{"formula": "Sc4Ir2PdZn", "sg": "R-3m", "case": "substitutional Ag on the Zn site, 1 in 4", "xc": "PET-OMAD-S (machine-learned potential)", "substitution energy [eV]": 0.28}
{"formula": "wurtz-kesterite Li2ZnSnSe4", "case": "substitutional Ag on the Li site (site 1 of 2), 1 in 8", "xc": "hybrid DFT (HSE06)", "substitution energy [eV]": 1.84}
{"formula": "WTiSiC3", "sg": "P3m1", "case": "substitutional Ge on the C site (next to 1 Ti and 3 W), 1 in 12", "xc": "r2SCAN+SOC", "substitution energy [eV]": 1.64}
{"formula": "wolframite-type NiMoO4", "case": "substitutional Bi on the Mo site, 1 in 8", "xc": "DFT (LDA)", "remark": "not the ground state; doubtful: it includes the strain energy of another functional's geometry", "substitution energy [eV]": 5.79}
{"formula": "TaRuNiCu", "sg": "Pmmm", "case": "Ti substituting for Ta, 1 in 8", "xc": "MACE-MPA-0 (machine-learned potential)", "substitution energy [eV]": -0.52}
{"formula": "TiPt2Ga", "sg": "Pmmn", "case": "substitutional Zn on the Ga site, 1 in 8", "xc": "DFT-PBEsol", "substitution energy [eV]": 0.09}
{"formula": "Be3HgZn2Te6", "sg": "P3m1", "case": "substitutional Cl on the Te site (next to 3 Be and 1 Zn), 1 in 18", "xc": "PET-OMAD-S (machine-learned potential)", "substitution energy [eV]": 0.17}
{"formula": "Hf2SnS4Se2", "sg": "P3m1", "case": "Bi substituting for S (site 4 of 4), 1 in 16", "xc": "DFT-PBEsol", "remark": "doubtful: it includes the strain energy of another functional's geometry", "substitution energy [eV]": 3.10}
{"formula": "brownmillerite Ca2Al2O5", "case": "substitutional Ru on the Al site (4-fold site), 1 in 8", "xc": "SevenNet-0 (machine-learned potential)", "substitution energy [eV]": 7.32}
{"formula": "SrBi2O4", "sg": "C2/m", "case": "substitutional As on the O site (site 3 of 4), 1 in 16", "xc": "r2SCAN+D3(BJ)", "substitution energy [eV]": 4.85}
{"formula": "MgHfZn2", "sg": "Fm-3m", "case": "substitutional Cd on the Mg site, 1 in 8", "xc": "DFT-PBEsol", "substitution energy [eV]": 0.34}
{"formula": "Mg2Ir5GaB2", "sg": "P4/mbm", "case": "Au substituting for Ir (4-fold site), 1 in 20", "xc": "DFT-PBEsol", "remark": "doubtful", "substitution energy [eV]": 1.37}
{"formula": "NbWSi2C4", "sg": "P3m1", "case": "N substituting for C (next to 1 Si and 3 W), 1 in 16", "xc": "optB88-vdW", "remark": "doubtful: it includes the strain energy of another functional's geometry", "substitution energy [eV]": -1.67}
{"formula": "β-WB", "sg": "Cmcm", "case": "Ag substituting for W, 1 in 14", "xc": "hybrid DFT (HSE06)", "substitution energy [eV]": 3.30}
{"formula": "Zn4S3Se", "sg": "P63mc", "case": "Sb substituting for Se, 1 in 6", "xc": "DFT (r2SCAN)", "substitution energy [eV]": 2.83}
{"formula": "Ti2SnN", "sg": "P63/mmc", "case": "substitutional As on the Sn site, 1 in 8", "xc": "DFT (LDA)", "remark": "doubtful: it includes the strain energy of another functional's geometry", "substitution energy [eV]": -0.31}